Computed values

HSE06 on r2SCAN+rVV10 geometries gives the tetragonal polymorph of ZrO<sub>2</sub> (P42/nmc) with 6.25% of its cation sites taken by La and 6.25% by Nb (clamped to the polar phase's (001) plane at 0% biaxial strain, in its own lowest orientation, one quasi-random Zr28La2Nb2O64 cell) (remark: the same calculation in r2SCAN+rVV10 missed its lab check) an energy relative to the polar Pca21 film of 8.8 meV per formula unit.
LDA gives charge-compensated Sr-doped tetragonal HfO<sub>2</sub> (P42/nmc) with Sr on 6.25% of cation sites and vacancies on 3.12% of O sites (clamped to the polar phase's (111) plane at 0% biaxial strain, in its own lowest orientation, one quasi-random Hf30Sr2O62 cell) (remark: the same calculation in r2SCAN+rVV10 missed its lab check; the tetragonal cell is distorted, and is tetragonal only on average) an energy relative to the polar Pca21 film of -21.8 meV per formula unit.
HSE06 on r2SCAN+rVV10 geometries gives barium-doped Hf<sub>0.5</sub>Zr<sub>0.5</sub>O<sub>2</sub> in the polar Pca2_1 phase, Ba on 3.12% of cation sites with compensating V_O on 1.56% of O sites (clamped to the polar phase's (001) plane at -1% biaxial strain, in its own lowest orientation, one quasi-random Zr16Hf15BaO63 cell) (remark: not checked against measurements) an energy relative to the polar Pca21 film of 0.0 meV per formula unit.
PBEsol predicts that charge-compensated La-doped tetragonal Hf<sub>0.5</sub>Zr<sub>0.5</sub>O<sub>2</sub> (P42/nmc) with La on 12.5% of cation sites and vacancies on 3.12% of O sites (clamped to the polar phase's (111) plane at 0% biaxial strain, in its own lowest orientation, one quasi-random Hf14Zr14La4O62 cell) (remark: the same calculation in r2SCAN+rVV10 missed its lab check; the tetragonal cell is distorted, and is tetragonal only on average) has an energy relative to the polar Pca21 film of -30.4 meV per formula unit.
LDA predicts that Hf<sub>0.5</sub>Zr<sub>0.5</sub>O<sub>2</sub>:Sn (6.25 cat%) in the monoclinic P21/c phase (clamped to the polar phase's (111) plane at +2% biaxial strain, in its own lowest orientation, one quasi-random Hf15Zr15Sn2O64 cell) (remark: not checked against measurements) has an energy relative to the polar Pca21 film of -10.7 meV per formula unit.
LDA predicts that orthorhombic (oIII, Pca2_1) ZrO<sub>2</sub> with 3.12% of its oxygen sites left vacant without charge compensation (clamped to the polar phase's (111) plane at -2% biaxial strain, in its own lowest orientation, Zr32O62 cell) (remark: not checked against measurements) has an energy relative to the polar Pca21 film of 0.0 meV per formula unit.
PBEsol gives monoclinic P21/c Hf<sub>0.5</sub>Zr<sub>0.5</sub>O<sub>2</sub> with 6.25% cation-site Er doping and 1.56% of O sites vacant for charge compensation (clamped to the polar phase's (111) plane at +2% biaxial strain, in its own lowest orientation, one quasi-random Hf15Zr15Er2O63 cell) (remark: not checked against measurements) an energy relative to the polar Pca21 film of -8.9 meV per formula unit.
HSE06 on r2SCAN+rVV10 geometries predicts that Hf<sub>0.5</sub>Zr<sub>0.5</sub>O<sub>2</sub> in the antipolar Pbca structure with a cation-site Ti doping level of 12.5% (clamped to the polar phase's (001) plane at 0% biaxial strain, in its own lowest orientation, one quasi-random Hf14Zr14Ti4O64 cell) (remark: not checked against measurements) has an energy relative to the polar Pca21 film of 3.1 meV per formula unit.
r2SCAN gives antipolar orthorhombic (Pbca) Hf0.5Zr0.5O2 with Sr on 3.12% of the cation sites and compensating vacancies on 1.56% of the O sites (clamped to the polar phase's (001) plane at -2% biaxial strain, in its own lowest orientation, one quasi-random Zr16Hf15SrO63 cell) (remark: not checked against measurements) an energy relative to the polar Pca21 film of -42.9 meV per formula unit.
LDA gives lanthanum and niobium co-doped HfO<sub>2</sub>, antipolar orthorhombic phase (Pbca), at 6.25% and 6.25% of cation sites, respectively (clamped to the polar phase's (001) plane at -2% biaxial strain, in its own lowest orientation, one quasi-random Hf28La2Nb2O64 cell) (remark: not checked against measurements) an energy relative to the polar Pca21 film of -46.3 meV per formula unit.
r2SCAN predicts that tetragonal (P42/nmc) HfO2 (clamped to the polar phase's (101) plane at +3% biaxial strain, in its own lowest orientation) (remark: the same calculation in r2SCAN+rVV10 missed its lab check; the tetragonal cell is distorted, and is tetragonal only on average) has an energy relative to the polar Pca21 film of 25.3 meV per formula unit.
r2SCAN+rVV10 predicts that strontium-doped ZrO<sub>2</sub> in the polar Pca2_1 phase, Sr on 6.25% of cation sites with compensating V_O on 3.12% of O sites (clamped to the polar phase's (111) plane at 0% biaxial strain, in its own lowest orientation, one quasi-random Zr30Sr2O62 cell) (remark: not checked against measurements) has an energy relative to the polar Pca21 film of 0.0 meV per formula unit.
LDA gives scandium-doped HfO<sub>2</sub> in the polar Pca2_1 phase, Sc on 6.25% of cation sites with compensating V_O on 1.56% of O sites (clamped to the polar phase's (111) plane at -1% biaxial strain, in its own lowest orientation, one quasi-random Hf30Sc2O63 cell) (remark: not checked against measurements) an energy relative to the polar Pca21 film of -0.6 meV per formula unit.
r2SCAN+rVV10 predicts that polar orthorhombic (Pca21) Hf0.5Zr0.5O2 with Al on 6.25% of the cation sites and compensating vacancies on 1.56% of the O sites (clamped to the polar phase's (001) plane at +1% biaxial strain, in its own lowest orientation, one quasi-random Hf15Zr15Al2O63 cell) (remark: not checked against measurements) has an energy relative to the polar Pca21 film of -5.0 meV per formula unit.
PBEsol gives antipolar o-HfO<sub>2</sub> (Pbca) with 6.25% La cation substitution compensated by 1.56% vacancies on the O sublattice (clamped to the polar phase's (111) plane at -1% biaxial strain, in its own lowest orientation, one quasi-random Hf30La2O63 cell) (remark: not checked against measurements) an energy relative to the polar Pca21 film of -7.9 meV per formula unit.
PBEsol gives antipolar o-HfO<sub>2</sub> (Pbca) with 6.25% Y cation substitution compensated by 1.56% vacancies on the O sublattice (clamped to the polar phase's (001) plane at -1% biaxial strain, in its own lowest orientation, one quasi-random Hf30Y2O63 cell) (remark: not checked against measurements) an energy relative to the polar Pca21 film of -14.0 meV per formula unit.